Computed values

[PBE+D3(BJ)] CdZnSe2 [P3m1], +1% uniaxial strain along [0001]: cell volume per atom = 25.9 Å3/atom
[LDA] wurtzite gallium antimonide [#186]: lowest zone-center optical phonon frequency (negative if imaginary) = 37.32 cm^-1
[SevenNet-0 (machine-learned potential)] V₂CO [#187]: elastic stiffness constant C44 = 6.27 GPa, polycrystalline Poisson's ratio ν (Hill average) = 0.404
[r2SCAN] thallium indium disulfide (TlInS₂) [#166]: hole effective mass (harmonic mean over directions) = 0.317 m₀, melting temperature T_m = 1006 K